Simulation summary

* hexagonal CN (space group P6̄m2, No. 187): DFT (LDA) (remark: doubtful: it includes the strain energy of another functional's geometry) total energy with respect to the Pnnm structure 2797 meV per atom